Calculated properties

Ta<sub>2</sub>NbRh (Fm-3m, No. 225), (2 1 1) face by r²SCAN → E<sub>vac</sub> − E<sub>F</sub> 3.88 eV